Simulation summary

SnV4Se8 (C2/m, No. 12) by DFT-r2SCAN -> average Bader charge of Sn 1.13 e, average Bader charge of V 1.37 e, average Bader charge of Se -0.83 e
UAsS (P4/nmm) by DFT-r2SCAN -> average Bader charge of U 1.83 e, average Bader charge of As -0.58 e, average Bader charge of S -1.25 e
C24H28N4O4 (P-1, No. 2) by r2SCAN+rVV10 -> average Bader charge of C 0.10 e, average Bader charge of H 0.06 e, average Bader charge of O -0.64 e, average Bader charge of N -0.32 e
MgC20N2F28 (P-1) by r2SCAN+rVV10 -> average Bader charge of Mg 1.77 e, average Bader charge of C 0.98 e, average Bader charge of N -1.34 e, average Bader charge of F -0.67 e
SnF2 (Cc) by r2SCAN+rVV10 -> average Bader charge of Sn 1.61 e, average Bader charge of F -0.81 e
BaMgPtAl (R3m, No. 160) by DFT-r2SCAN -> average Bader charge of Ba 1.16 e, average Bader charge of Mg 1.23 e, average Bader charge of Pt -3.53 e, average Bader charge of Al 1.13 e
Mn13FeSi2O22 (P-3m1, No. 164) by r2SCAN+U -> average Bader charge of Mn 1.69 e, average Bader charge of Fe 1.89 e, average Bader charge of Si 3.31 e, average Bader charge of O -1.38 e
Cs2CdMnBr6 (R-3m, No. 166) by r2SCAN+U+rVV10 -> average Bader charge of Cs 0.86 e, average Bader charge of Cd 1.08 e, average Bader charge of Mn 1.36 e, average Bader charge of Br -0.69 e
Sc8C2N3 (C2/m, No. 12) by DFT-r2SCAN -> average Bader charge of Sc 1.55 e, average Bader charge of C -2.27 e, average Bader charge of N -1.98 e
Cs2KTlBi2 (Ibam, No. 72) by r2SCAN+rVV10 -> average Bader charge of Cs 0.69 e, average Bader charge of K 0.71 e, average Bader charge of Tl 0.00 e, average Bader charge of Bi -1.04 e
Mg2Au3Ga (P-3m1, No. 164) by DFT-r2SCAN -> average Bader charge of Mg 1.64 e, average Bader charge of Au -1.25 e, average Bader charge of Ga 0.47 e
Ag12Al3Sn (P4/mmm, No. 123) by DFT-r2SCAN -> average Bader charge of Ag -0.27 e, average Bader charge of Al 1.00 e, average Bader charge of Sn 0.26 e
Zr6Zn5Sn (Immm) by DFT-r2SCAN -> average Bader charge of Zr 1.00 e, average Bader charge of Zn -0.95 e, average Bader charge of Sn -1.27 e
silver chromium diselenide (P-3m1, No. 164) by DFT-r2SCAN -> average Bader charge of Ag 0.44 e, average Bader charge of Cr 1.25 e, average Bader charge of Se -0.85 e
TlCd(NO2)3 (R3) by DFT-r2SCAN -> average Bader charge of Tl 0.90 e, average Bader charge of Cd 1.32 e, average Bader charge of N 0.48 e, average Bader charge of O -0.61 e
LuNi7O12 (Im-3) by r2SCAN+U -> average Bader charge of Lu 2.27 e, average Bader charge of Ni 1.47 e, average Bader charge of O -1.05 e
FrIBr2 (R-3m, No. 166) by r2SCAN+rVV10 -> average Bader charge of Fr 0.87 e, average Bader charge of I 0.15 e, average Bader charge of Br -0.51 e
Rb3Cd2Br3Cl4 (Immm, No. 71) by r2SCAN+rVV10 -> average Bader charge of Rb 0.88 e, average Bader charge of Cd 1.16 e, average Bader charge of Br -0.67 e, average Bader charge of Cl -0.74 e
Ti2CN (R-3m) by DFT-r2SCAN -> average Bader charge of Ti 1.83 e, average Bader charge of C -1.90 e, average Bader charge of N -1.77 e
Ta6Nb2Au (C2/m) by DFT-r2SCAN -> average Bader charge of Ta 0.16 e, average Bader charge of Nb 0.33 e, average Bader charge of Au -1.60 e
ScAuGa (Pnma) by DFT-r2SCAN -> average Bader charge of Sc 1.64 e, average Bader charge of Au -1.65 e, average Bader charge of Ga 0.01 e
monocelsian (barium aluminum silicate) by DFT-r2SCAN -> average Bader charge of Ba 1.70 e, average Bader charge of Al 2.58 e, average Bader charge of Si 3.33 e, average Bader charge of O -1.69 e
K3Na2NpO6 (C2/m) by DFT-r2SCAN -> average Bader charge of K 0.82 e, average Bader charge of Na 0.88 e, average Bader charge of Np 2.86 e, average Bader charge of O -1.18 e
Ti2RhCu (P4/mmm, No. 123) by DFT-r2SCAN -> average Bader charge of Ti 1.33 e, average Bader charge of Rh -1.52 e, average Bader charge of Cu -1.15 e